Computed values

Cl-decorated (11-21)[1-100] symmetric tilt grain boundary in hcp Ru, 1.19 at/nm² of solute by GGA-PBEsol (remark: the same calculation in r2SCAN missed its lab check) → solute segregation energy from its most stable site in bulk Ru to the most favourable segregation site (negative for exothermic segregation) -1.13 eV